{"compound": "RbMgP", "space_group": "P4/nmm", "method": "GGA-PBEsol", "bulk modulus B_0 [GPa]": 28}
{"compound": "WAu5", "space_group": "R32", "method": "EAM (force field)", "bulk modulus B_0 [GPa]": 165}